Computed values

La4Ag3 in I4/mmm, no. 139 by r2SCAN meta-GGA → heat of formation -0.17 eV per atom
NdIr5 in P6/mmm by r2SCAN meta-GGA → 400–700 nm absorption cross section per volume of a sphere in water in the small-particle limit 14 μm²/μm³, 700–1350 nm absorption cross section per volume of a sphere in water in the small-particle limit 2.9 μm²/μm³